Calculated properties

| Crystal | Symmetry | Case | Functional | Remark | Result |
|---|---|---|---|---|---|
| GeN | Pnnm | - | r2SCAN | - | atomic volume 15 Å^3/atom |
| Ag2HfGeO5 | P212121 | - | r2SCAN | - | volumetric mass density 7.62 g/cc; E_compound − E_competing phases 39 meV atom⁻¹; E_coh per atom 5.25 eV atom⁻¹ |
| GeTcO4 | Cmmm | - | HSE06 | - | maximum local magnetic moment 1.68 μB; magnetization 0.00 T; E(lowest non-FM order) − E(FM) -111 meV per magnetic atom |
| Nb6Mn6ZnGaSi4 | P3 | (02-21) surface plane | r2SCAN | - | specific surface energy 2.3 J/m^2 |
| Cu3VO5 | P-1 | - | r²SCAN+U | - | atomic volume 12 Å^3/atom |
| Mg3O2(TeO3) | P21 | - | r²SCAN+rVV10 | - | calculated VBM–CBM gap 2.9 eV |
| ordered Sn0.6Ge0.4 | R-3m | - | r2SCAN | - | volumetric mass density 5.53 g/cc; E_compound − E_competing phases 40 meV atom⁻¹; E_coh per atom 3.47 eV atom⁻¹; total density of states (TDOS) at E_F 0.04 per eV per atom |
| α-lithium alanate | - | (11-2) surface plane | r2SCAN | - | specific surface energy 0.2 J/m^2 |
| Ti2Mo3Al5 | Cmmm | - | r2SCAN | - | volumetric mass density 5.63 g/cc; E_compound − E_competing phases 93 meV atom⁻¹; E_coh per atom 4.71 eV atom⁻¹; total density of states (TDOS) at E_F 0.69 per eV per atom |
| CuC5 | P-3m1 | - | r²SCAN+rVV10 | - | atomic volume 9 Å^3/atom |
| FeNi3GaGe3 | Pm | - | PBEsol | - | magnetic moment 0.0 μB/atom |
| In7Si2 | P21/m | - | r2SCAN | - | atomic volume 26 Å^3/atom |
| Ir3BSb | P21/m | - | r²SCAN+rVV10 | - | volumetric mass density 15.20 g/cc; E_compound − E_competing phases 148 meV atom⁻¹; E_coh per atom 6.47 eV atom⁻¹; total density of states (TDOS) at E_F 0.51 per eV per atom |
| GeWTe3 | P2/m | - | r²SCAN+rVV10 | - | atomic volume 29 Å^3/atom |
| Ce3EuErN5 | C2/m | - | r2SCAN | - | volumetric mass density 8.46 g/cc; E_compound − E_competing phases 17 meV atom⁻¹; total density of states (TDOS) at E_F 0.91 per eV per atom |
| BaLa2Re4O12 | Pm | - | HSE06 | - | magnetic moment 0.0 μB/atom |
| AgTiVO5 | P21/m | - | r2SCAN | - | magnetic moment 0.0 μB/atom |
| Cu3SF | P1 | - | r²SCAN+rVV10 | - | E_form -0.6 eV atom⁻¹ |
| SrFeF5 | C2/c | - | HSE06 | - | calculated minimum direct energy gap 4.96 eV |
| NdInVN3 | Cmcm | - | r2SCAN | - | atomic volume 18 Å^3/atom |
| Tl2HgCd3Te5 | Cm | - | r²SCAN+rVV10, quasi-harmonic to first order | - | α_V/3 at room temperature (r2SCAN) 10.6 10⁻⁶/K; r²SCAN mean coefficient of linear thermal expansion (CLTE) between 300 and 1000 K 10.8 10⁻⁶/K; Grüneisen γ (300 K, r²SCAN) 0.94; thermal pressure coefficient αK_T at room temperature calculated with r²SCAN 1.12 MPa/K |
| Rb2KP | F-43m | (100) surface plane | r2SCAN | - | work function φ 1.8 eV |
| MnSnO3 | R3c | - | r²SCAN+U | - | volumetric mass density 6.23 g/cc; E_compound − E_competing phases 14 meV atom⁻¹ |
| AgPtAuO2 | P2/m | - | r2SCAN | the magnetic order is undecided | magnetization 0.03 T; magnitude of the spin polarisation P at the Fermi energy 22 % |